Calculations on YPd<sub>2</sub>SiP (I4mm, #107) with r2SCAN meta-GGA yield an average DOS within approximately ±0.4 eV of the Fermi level of 0.356 states/eV per atom.
Calculations on CuAgP<sub>2</sub>N<sub>4</sub> (I-4, #82) (superlattice period 1 + 1) with HSE06 hybrid DFT (remark: doubtful) yield a hole effective mass m<sub>h</sub>* harmonically averaged over directions of 1.826 m0.